Crystal & Case & Functional & Remark & Hf 4f7/2 binding energy shift relative to the substrate peak [eV] & Hf 4f7/2 BE shift from the substrate line (initial-state part only) [eV] & Final-state relaxation term in BE(Hf 4f7/2) − BE(substrate Hf 4f7/2) [eV] \\
\hline
monoclinic HfO$_{2}$($\bar{1}$11) hydroxylated to 2.3 bridged and 2.3 terminal OH groups/nm² & surface Hf atom (bonded to 6 O and H, and to C of the adsorbate; 1.8 Å below the adsorbate-free surface's top heavy atom) beside intact adsorbed AlHMe2, coverage 0.76 per nm² & r2SCAN ΔSCF on r2SCAN+rVV10 geometries & its lab check passed, but had no case like this; a bond of the surface opens; less sure for a transition metal in a compound & 0.10 & 0.06 & 0.04 \\